{"formula": "SrInAlTe4", "case": "(100) film, about 12 Å thick (on the ordered crystal's own axes), with Se for the outermost Te", "xc": "HISS", "ionization energy [eV]": 6.2}
{"formula": "PbCuF4", "sg": "C2/m", "case": "(010) surface, 8.6 Å film", "xc": "HSE06", "ionization energy [eV]": 9.0}
{"formula": "rhombohedral GeHfO3(11-20) surface", "sg": "#160", "case": "film thickness 5.8 Å", "xc": "EV93", "ionization energy [eV]": 5.7}
{"formula": "monoclinic Cd4ZnSeTe4(010) surface", "sg": "#8", "case": "film thickness 4.5 Å", "xc": "MS0", "ionization energy [eV]": 5.6}
{"formula": "trigonal MgZn2N2(10-11) surface", "sg": "#164", "case": "film thickness 5.1 Å", "xc": "optPBE-vdW", "ionization energy [eV]": 3.9}
{"formula": "orthorhombic Hg3STe2(010) surface", "sg": "#44", "case": "film thickness 13.4 Å", "xc": "r2SCAN+rVV10", "ionization energy [eV]": 5.1}
{"formula": "rhombohedral ZnInAsSe(11-20) surface", "sg": "#160", "case": "film thickness 4.2 Å", "xc": "LDA", "ionization energy [eV]": 5.6}
{"formula": "stannite Cu2HgGeTe4", "sg": "I-42m", "case": "(100) surface, 9.2 Å film", "xc": "HSE06", "ionization energy [eV]": 5.1}
{"formula": "orthorhombic BaMgH4(110) surface", "sg": "#63", "case": "film thickness 3.9 Å", "xc": "r2SCAN", "ionization energy [eV]": 4.8}
{"formula": "orthorhombic Ag2SiTe3(010) surface", "sg": "#36", "case": "film thickness 11.4 Å", "xc": "WC", "ionization energy [eV]": 5.0}
{"formula": "SnSSe", "sg": "C2/c", "case": "sheet, 1 layer", "xc": "r2SCAN+D3(BJ)", "ionization energy [eV]": 6.6}
{"formula": "orthorhombic Cd3HgS4(010) surface", "sg": "#31", "case": "film thickness 14.3 Å", "xc": "r2SCAN", "ionization energy [eV]": 6.1}
{"formula": "monoclinic Zr2CoS4(010) surface", "sg": "#8", "case": "film thickness 3.6 Å", "xc": "PBEsol", "ionization energy [eV]": 5.2}
{"formula": "monoclinic Tl2HSBr(100) surface", "sg": "#11", "case": "film thickness 18.0 Å", "xc": "r2SCAN", "ionization energy [eV]": 5.1}
{"formula": "rhombohedral Mg2Cd3SeTe4(11-20) surface", "sg": "#160", "case": "film thickness 6.8 Å", "xc": "HSE12", "ionization energy [eV]": 6.1}
{"formula": "Cu2O", "sg": "Cmcm", "case": "(100) surface, 11.0 Å film", "xc": "r2SCAN+rVV10", "ionization energy [eV]": 5.3, "experimental value": "Cu2O (Pn-3m): ionisation energy 5.15 eV (photoemission threshold)"}
{"formula": "hexagonal strontium monotelluride(11-20) surface", "sg": "#194", "case": "film thickness 11.5 Å", "xc": "PBEsol", "ionization energy [eV]": 4.5}
{"formula": "PtGeTe", "sg": "Pca21", "case": "(010) surface, 6.3 Å film", "xc": "r2SCAN+rVV10", "ionization energy [eV]": 5.3}
{"formula": "rhombohedral stannic selenide", "sg": "#166", "case": "atomically thin sheet, 3-layer-thick film", "xc": "LDA", "ionization energy [eV]": 6.2}
{"formula": "Cs2PdHgCl6", "sg": "I4/mmm", "case": "(100) surface, 3.7 Å film", "xc": "HSE03", "ionization energy [eV]": 6.5}
{"formula": "tetragonal Pb4SnSeTe4(110) surface", "sg": "#107", "case": "film thickness 9.5 Å", "xc": "PBEsol", "ionization energy [eV]": 4.4}
{"formula": "trigonal Ac2S2Te(11-20) surface", "sg": "#164", "case": "film thickness 7.3 Å", "xc": "PBEsol", "ionization energy [eV]": 4.0}
{"formula": "rhombohedral PtSSe", "sg": "#166", "case": "atomically thin sheet, 1-layer", "xc": "r2SCAN+D3(BJ)", "remark": "doubtful", "ionization energy [eV]": 5.9}
{"formula": "LaZnPS", "sg": "R-3m", "case": "(11-20) surface, 10.8 Å film", "xc": "HISS", "ionization energy [eV]": 4.8}
{"formula": "Rb2ZrBr6", "case": "(111) surface slab, about 12 Å thick, orientation given in the ordered crystal's axes, with thallium in place of the outermost rubidium", "xc": "HSE06", "ionization energy [eV]": 7.6}
{"formula": "lithium bromide", "case": "(11-20) surface slab, thickness ~8 Å, I replacing the outermost Br atoms", "xc": "PBEsol+D3(BJ)", "ionization energy [eV]": 6.8}
{"formula": "orthorhombic Pb5SSe2Te2(010) surface", "sg": "#44", "case": "film thickness 9.3 Å", "xc": "r2SCAN", "ionization energy [eV]": 4.6}
{"formula": "SiTe", "sg": "C2", "case": "sheet, 1 layer", "xc": "r2SCAN+D3(BJ)", "ionization energy [eV]": 4.4}
{"formula": "rhombohedral Zn5SSe3Te(11-20) surface", "sg": "#160", "case": "film thickness 8.0 Å", "xc": "PBEsol", "ionization energy [eV]": 5.6}
{"formula": "hexagonal Al3AsSb2(10-10) surface", "sg": "#186", "case": "film thickness 11.0 Å", "xc": "rSCAN", "ionization energy [eV]": 5.1}
{"formula": "Na2Li2PbSb2", "sg": "R-3m", "case": "(0001) surface, 8.4 Å film", "xc": "MS2", "ionization energy [eV]": 2.6}
{"formula": "tellurobismuthite (dibismuth tritelluride)", "case": "atomically thin sheet, 3-layer-thick film", "xc": "HSE06", "ionization energy [eV]": 5.4, "experimental value": "Bi2Te3 (R-3m): ionisation energy 5.3 eV (photoemission threshold)"}